* Cu2Y7Te2 [Imm2, No. 44]: DFT-r2SCAN shortest Y–Cu bond length 2.86 Å, shortest Y–Te bond length 3.13 Å
* K2B4O5(OH)4 [Pbcn]: DFT-r2SCAN shortest H–O bond length 0.98 Å, shortest B–O bond length 1.37 Å, shortest K–O bond length 2.71 Å
* GaScY [Pnma, No. 62]: DFT-r2SCAN shortest Sc–Ga bond length 2.83 Å, shortest Y–Ga bond length 3.12 Å
* RbNa2Sn2Br7 [Imm2]: r2SCAN+rVV10 shortest Sn–Br bond length 2.80 Å, shortest Na–Br bond length 2.92 Å, shortest Rb–Br bond length 3.87 Å
* Na6O5AsBr [F-43m, No. 216]: DFT-r2SCAN shortest As–O bond length 1.70 Å, shortest Na–O bond length 2.24 Å, shortest Na–Br bond length 3.38 Å
* NbSb3O8 [Pc, No. 7]: DFT-r2SCAN shortest Nb–O bond length 1.89 Å, shortest Sb–O bond length 1.94 Å
* CsNaMg2Bi2 [P4mm]: r2SCAN+rVV10 shortest Mg–Bi bond length 2.93 Å, shortest Na–Mg bond length 3.44 Å, shortest Cs–Bi bond length 3.85 Å
* CuZrY [Cmcm, No. 63]: DFT-r2SCAN shortest Zr–Cu bond length 2.72 Å, shortest Y–Cu bond length 3.01 Å
* HfZrTiNi2Pd2As4 [Pm]: DFT-r2SCAN shortest Ni–As bond length 2.35 Å, shortest Pd–As bond length 2.49 Å, shortest Ti–As bond length 2.56 Å, shortest Zr–As bond length 2.74 Å, shortest Hf–As bond length 2.75 Å
* Dy5CoSb2 [Pnma]: r2SCAN+rVV10 shortest Dy–Co bond length 2.67 Å, shortest Dy–Sb bond length 3.08 Å
* VErF6 [Fm-3m, No. 225]: r2SCAN+U shortest V–F bond length 1.94 Å, shortest Er–F bond length 2.14 Å
* RuLaAsN [P4/nmm, No. 129]: DFT-r2SCAN shortest As–N bond length 1.88 Å, shortest La–N bond length 2.36 Å, shortest Ru–As bond length 2.39 Å